Compound & Symmetry & Functional & Magnetization M [μ_B/atom] \\
\hline
KFe2N2 & I4/mmm & r2SCAN & 0.00 \\
hexagonal boron trifluoride & P6$_{3}$/m & r2SCAN+D4 & 0.00 \\
orthorhombic CsPd$_{3}$TlPb$_{4}$ & Pmmm & r2SCAN & 0.00 \\
rhombohedral ordered Bi$_{2}$Te$_{1.25}$S$_{1.75}$ & R3m & PBE & 0.00 \\
orthorhombic Cr$_{5}$F$_{12}$ & C222 & r2SCAN+U & 0.12 \\
tetragonal Cd$_{5}$Zn$_{3}$Se$_{4}$S$_{4}$ & P$\bar{4}$ & r2SCAN & 0.00 \\
orthorhombic NbPSe & Immm & r2SCAN & 0.00 \\
tetragonal Co$_{2}$(AsO$_{4}$)F & I4$_{1}$/amd & r2SCAN+U & 0.00 \\
K2BaSrAs2 & P-6m2 & r2SCAN+rVV10 & 0.00 \\
LiClO4 & I-42m & HSEsol & 0.00 \\
Cu3FeS4 & P3m1 & PBE & 0.00 \\
tetragonal B$_{2}$CO & I$\bar{4}$m2 & r2SCAN & 0.00 \\